scalar-relativistic CCSD(T) gives an isolated system of one neutral lithium atom and one neutral vanadium atom (lowest state found, head-on (180° c.m. scattering), c.m. energies) (remark: not checked against measurements) an apsis of the collision at 3 eV of 1.465 Å, an apsis of the collision at 10 eV of 1.129 Å, an apsis of the collision at 30 eV of 0.879 Å, an apsis of the collision at 100 eV of 0.621 Å, an apsis of the collision at 300 eV of 0.4173 Å and an apsis of the collision at 1000 eV of 0.2555 Å.
r²SCAN+rVV10//rev-vdW-DF2 predicts that the surface reaction CH2C(O)CHCC_ads → CCCHCO_ads + CH2_ads on CoSi2(111), Si termination (remark: the same calculation in rev-vdW-DF2 missed its lab check) has a reaction barrier measured from the adsorbed reactant of 1.34 eV.